1. Cs2CuAuI6 (I4/mmm): r2SCAN meta-GGA mean electron mass 0.44 m_e
2. dicobalt silicide (Pnma, no. 62), palladium at the cobalt position (site 2 of 2), 1/16 substitution: DFT (PBEsol) density of states within about 0.4 eV of the Fermi level 0.951 states/eV per atom, spin polarisation near the Fermi level -7.31 %, net spin moment of the cell 4.194 μB, largest spin moment on one atom 0.416 μB